Task: estimate the Boltzmann equation in r²SCAN+rVV10 result for HgCd4Te5 [R3m].
Answer: coherence fraction κ_C/(κ_P + κ_C) at 300 K from r2SCAN BTE calculations 7.96 %, lattice thermal conductivity anisotropy ratio κ_max/κ_min at 300 K (BTE, r2SCAN) 1.51, smallest eigenvalue of the κ_L tensor at 300 K (r2SCAN-BTE) 1.03 W/m·K, mean relative spectral width of the phonon modes at 300 K from Boltzmann transport theory at the r²SCAN level 4.50 % and isotropic average of the lattice thermal conductivity tensor at 300 K (Boltzmann transport, r2SCAN meta-GGA) 1.38 W/m·K

Task: estimate the DFT (r2SCAN) result for ScIr2B2 [Fddd, orthorhombic].
Answer: reflectance at a wavelength of 58.4 nm from time-dependent density functional theory 15.1 %, reflectance at a wavelength of 30.4 nm from time-dependent density functional theory 3.82 %, 1/α at 58.4 nm (TDDFT) 7.7 nm and 1/α at 30.4 nm (TDDFT) 10.0 nm

Task: estimate the AMSET (on HSE06's bands) result for stannite CuZn2GaSe4.
Answer: photodiode electron mobility μ_n 646.5 cm2/V·s and hole mobility in the photodiode 52.5 cm2/V·s

Q: What does DD-r²SCANH with spin-orbit coupling give for Na3GaS3 [P21/c, monoclinic]?
A: The calculated bandgap is 5.18 eV.

Q: What does Boltzmann equation in PBEsol give for chalcopyrite MgSnAs2 [I-42d, tetragonal] (temperature: 300)?
A: The mean κ_L at 300 K (BTE, PBEsol) is 8.83 W/m·K, the lattice thermal conductivity along the least conductive direction at 300 K (BTE, PBEsol) is 8.60 W/m·K, the κ_L,max/κ_L,min at 300 K from the PBEsol phonon BTE is 1.08, the average phonon linewidth-to-frequency ratio at 300 K from the Boltzmann transport equation with PBEsol is 1.05 % and the fraction of lattice thermal conductivity due to wave-like tunneling at 300 K from the Boltzmann transport equation with PBEsol is 1.36 %.

Task: estimate the DFT (PBEsol) result for eta-Zr4Pd2O.
Answer: bulk modulus B 163 GPa

Q: What does r²SCANh give for BiZn2VO6 [P-1, triclinic]?
A: The net magnetic moment μ is 0.00 μ_B/atom.

Q: What does DFT (r2SCAN) give for CeHf7O16 [P-1, triclinic]?
A: The formation energy per atom is -3.76 eV per atom.